{"compound": "wurtzite AlN", "space_group": "P63mc", "system": "Ag on Al's site", "method": "DD-RSH-CAM", "remark": "less sure for a partly filled d or f shell", "transition level above valence band (+4/+1) [eV]": 0.34, "transition level below conduction band (+4/+1) [eV]": 6.06, "transition level above valence band (+1/0) [eV]": 1.68, "transition level below conduction band (+1/0) [eV]": 4.72, "transition level above valence band (0/-1) [eV]": 2.25, "transition level below conduction band (0/-1) [eV]": 4.15}
{"compound": "2H-WS2", "system": "Bi on the W site", "method": "HSE", "remark": "not converged with the cell's size; spin-orbit coupling matters here, and is left out; a charge may not be stable; a lower state may be missing; this method missed its lab check", "transition level above valence band (-1/-2) [eV]": 1.30, "transition level below conduction band (-1/-2) [eV]": 0.29}
{"compound": "ferroelectric LiNbO3", "space_group": "R3c", "system": "Sb on Li's site", "method": "DD-RSH-CAM", "transition level above valence band (+4/+2) [eV]": 4.19, "transition level below conduction band (+4/+2) [eV]": 2.10}
{"compound": "GaInZnO4", "space_group": "R3m, No. 160", "system": "Pt on the Zn site", "method": "r2SCAN with HSE06 band edges", "remark": "spin-orbit coupling matters here, and is left out; less sure for a partly filled d or f shell; an unsure finite-size correction; the host's gap may be too narrow", "transition level above valence band (+3/+2) [eV]": 0.48, "transition level below conduction band (+3/+2) [eV]": 2.54}
{"compound": "beta-Si3N4", "system": "vanadium on the Si site, overall spin moment 2 μB when the defect charge is -1, 3 μB when it is -2", "method": "HSE", "transition level above valence band (-1/-2) [eV]": 5.08, "transition level below conduction band (-1/-2) [eV]": 0.68}
{"compound": "2H-WSe2", "system": "interstitial F atom", "method": "HSE06 + a hydrogenic model with r2SCAN's band mass", "remark": "a lower state may be missing; this method missed its lab check", "transition level above valence band (0/-1) [eV]": 0.09, "transition level below conduction band (0/-1) [eV]": 1.42}
{"compound": "cubic Y2O3", "space_group": "Ia-3", "system": "Cl on O's site", "method": "DD-RSH-CAM", "remark": "a lower state may be missing; the host's gap may be too wide; this method missed its lab check", "transition level above valence band (+1/0) [eV]": 5.91, "transition level below conduction band (+1/0) [eV]": 1.17}
{"compound": "Sb_ad on free-standing monolayer PdSe2 (pentagonal)", "method": "r2SCAN+rVV10", "remark": "such values missed their lab check", "transition level above valence band (+1/0) [eV]": 0.26, "transition level below conduction band (+1/0) [eV]": 1.35, "transition level relative to the vacuum level (+1/0) [eV]": -5.35, "transition level above valence band (0/-1) [eV]": 1.34, "transition level below conduction band (0/-1) [eV]": 0.27, "transition level relative to the vacuum level (0/-1) [eV]": -4.27}
{"compound": "InAl7N8", "space_group": "Cm", "system": "interstitial Fe, an ordered alloy", "method": "HSE", "remark": "a lower state may be missing; less sure for a partly filled d or f shell; the host's gap may be too narrow; this method missed its lab check", "transition level above valence band (+3/+2) [eV]": 0.50, "transition level below conduction band (+3/+2) [eV]": 4.05, "transition level above valence band (+2/+1) [eV]": 2.10, "transition level below conduction band (+2/+1) [eV]": 2.45, "transition level above valence band (+1/0) [eV]": 3.73, "transition level below conduction band (+1/0) [eV]": 0.82}
{"compound": "ZnTe", "space_group": "F-43m", "system": "Cl on Te's site", "method": "DD-RSH-CAM", "remark": "spin-orbit coupling matters here, and is left out; this method missed its lab check", "transition level above valence band (+1/-1) [eV]": 2.01, "transition level below conduction band (+1/-1) [eV]": 0.80}
{"compound": "alpha-quartz SiO2", "system": "O monovacancy adjacent to As on the Si site, total magnetic moment 1 μB for q = +2 and 0 μB for q = +1, metastable configuration at q = +1", "method": "HSE", "remark": "it has rearranged away from the named sites; an unsure charge correction", "transition level above valence band (+2/+1) [eV]": 1.04, "transition level below conduction band (+2/+1) [eV]": 6.78}
{"compound": "zincblende SiGe", "space_group": "F-43m, No. 216", "system": "N on the Si site, chemically ordered alloy, total spin moment of 0 μ_B in the +1 charge state and 1 μ_B in the 0 charge state", "method": "r²SCAN", "remark": "this method missed its lab check", "transition level above valence band (+1/0) [eV]": 0.25, "transition level below conduction band (+1/0) [eV]": 0.52}